First-principles data

Ti-substituted SnO₂ (P42/mnm, Sn-site dopant fraction x = 6.25%, N_Ti = 1.7×10²¹ cm⁻³), periodic array of neutral dopants, at the undoped r2SCAN lattice, no spin-orbit coupling by TASK on r2SCAN geometries (remark: not checked against measurements) → band velocity relative to the undoped band's (corrected for the array's band folding, conduction band, at the level that one electron per dopant would reach) 0.97, spectral weight kept by the unfolded band (conduction band, at the level that one electron per dopant would reach) 89 %, share of the band on Ti (conduction band, at the level that one electron per dopant would reach) 3.9 %, share of the band on the replaced atom before doping (conduction band, at the level that one electron per dopant would reach) 3.3 %
alpha-Al2O3 (R-3c), Cu on Al's site, charge 0, spin 1, about C3 symmetry, nucleus: O with 4 Al at 1.86 to 1.97 Å, 4.66 Å from the atom with the most spin, mean of 3 alike by DD-PBE0 on HSE06 geometries → isotropic ¹⁷O hyperfine coupling a -1.01 MHz, axial ¹⁷O hyperfine coupling b (A∥ = a + 2b) -0.70 MHz, quadrupole coupling eQVzz/h of ¹⁷O 2.40 MHz, net spin on the atom (in its Voronoi cell) 0.007 electrons